First-principles data

| formula | space group | theory | volume-normalized absorption cross section of a small nanosphere in water (400–700 nm) [μm²/μm³] | volume-normalized absorption cross section of a small nanosphere in water (700–1350 nm) [μm²/μm³] |
|---|---|---|---|---|
| tetragonal NdRuSi | P4/nmm | r2SCAN | 16 | 7.4 |
| orthorhombic HfRh | Immm | r2SCAN | 14 | 5.1 |
| AuZn4 | I4/m | r2SCAN | 10 | 1.6 |
| tetragonal AsRh2Te | P4mm | r2SCAN+rVV10 | 11 | 5.6 |